Simulation summary

Task: estimate the r²SCAN result for Sc at the Σ19 (116)[1-10] symmetric tilt grain boundary in bcc Mo (one solute atom per 0.61 nm²) (remark: not checked against measurements).
Answer: solute segregation energy at the fracture surface, lowest-energy site of both surfaces, relative to a substitutional site in bulk Mo (negative means attraction to the surface) -1.76 eV

Q: What does r²SCAN+rVV10 give for Re at the coincidence interface of Mo(110) with two sheets of graphene (one solute atom per 1.12 nm², matched at 16:22 surface cells, rotated by 6.2°, graphene strained by -0.1% and -2.6%) (remark: not checked against measurements; an idealized interface, with no sites tried inside the graphene)?
A: The free-surface segregation energy from a substitutional site in bulk Mo (negative if bound) (solute on the graphene fracture surface) is 7.62 eV.